## SrCuCl₄ [I4/mcm]
PBEsol+DMFT results
max. long-lived d moment (PM state): 0.805 Bohr magnetons
maximum instantaneous local moment of a d shell: 0.904 Bohr magnetons

## Ta₂Te₃ [P2₁/m], ultrathin sheet, 1 layer
r2SCAN+D3(BJ) results
remark: doubtful
average DOS within approximately ±0.2 eV of the Fermi level: 0.230 states/eV per atom

## Zr6CO2 [P-31m], (10-10) surface, 4.9 Å film
r2SCAN results
surface energy γ: 1.66 J/m^2

## Zn₇S₆Se [R3m], neutral Zn monovacancy (V_Zn) (site 2 of 7), 42-atom cell
r2SCAN results
mean outward NN displacement Δr around the defect: -0.021 Å
maximum displacement of a host atom from its unrelaxed position: 0.116 Å

## Sr₂GeO₄ [Fddd], (010) surface plane, 7.8 Å film
HSE06 results
electron affinity χ: 2.42 eV

## Zr₂WTiTe₈ [C2/m], ultrathin sheet, 1 layer
r2SCAN+rVV10 results
workfunction: 4.84 eV

## Sr2CuO2ClI [I4mm], (100) surface, 5.9 Å film
HISS results
workfunction: 4.72 eV

## CsAu₂F₇ [C2/c], (001) surface plane, 9.4 Å film
HISS+SOC results
calculated band gap: 5.06 eV

## SiGeC2 [Pmn21]
PET-OMat-S (machine-learned potential) results
atomic volume: 11.8 Å³/atom

## Cu₂ZnO₃ [Pmmn]
r2SCAN results
calculated band gap: 0.00 eV

## PtTe₅ [P2/m], (100) surface plane, 5.1 Å film
rVV10 results
workfunction: 5.02 eV

## Zr3Nb2N5 [C2/m], neutral H interstitial, 30-atom cell
HSE06 results
average DOS within approximately ±0.4 eV of the Fermi level: 0.230 states/eV per atom

## Fe₅Co₃Pt₈ [Pm], neutral Pt monovacancy (V_Pt) (site 6 of 8), 32-atom cell
LDA results
average DOS within approximately ±0.4 eV of the Fermi level: 0.987 states/eV per atom
spin polarization near the Fermi level: -44.50 %
total magnetic moment per cell: 44.93 Bohr magnetons
largest local magnetic moment (spin contribution): 2.971 Bohr magnetons

## InGa2P2Sb [Cm], neutral P vacancy (next to 2 Ga and 2 In), 36-atom cell, from the pure elements
PET-OMAD-S (machine-learned potential) results
defect formation energy: 2.45 eV

## SrPtZn [P4/nmm], (100) surface plane, 10.8 Å film
r2SCAN+SOC results
surface energy γ: 0.90 J/m^2

## SrCaSi₄ [P3̄m1], Cd at the Ca position (Cd_Ca), 1 in 4
LAK results
average DOS within approximately ±0.4 eV of the Fermi level: 0.176 states/eV per atom

## LaRuIn [P31m], neutral Ru monovacancy (V_Ru) (next to 3 In and 6 La), 27-atom cell
r2SCAN results
average DOS within approximately ±0.4 eV of the Fermi level: 0.750 states/eV per atom

## Zr₃RhCu₂Al₃ [P6̄2m]
PBEsol results
K0: 141 GPa

## Cd₃HgS₄ [Pm]
r2SCAN results
lattice constant a: 6.787 Å
unit cell dimension b: 4.173 Å
lattice parameter c: 7.219 Å

## SrPbSi [Pnma]
HSE06 results
calculated band gap: 0.00 eV

## Ti2NbC [C2/m]
OFR2 results
remark: doubtful: it includes the strain energy of another functional's geometry
formation energy: -0.51 eV per atom

## Sr₂SnI₆ [C2/m], ultrathin sheet, 2 layers
HSE06+D3 results
calculated minimum direct band gap: 3.357 eV
hole effective mass (harmonic mean over directions): 1.147 m0

## U₂W [I4/mmm], (100) surface plane, 8.5 Å film
PBEsol results
average DOS within approximately ±0.2 eV of the Fermi level: 2.350 states/eV per atom

## SrSiO₃ [P1̄], Na at the Sr position (Na_Sr) (site 3 of 3), 1 in 6
r2SCAN+rVV10 results
ΔE_sub: 5.49 eV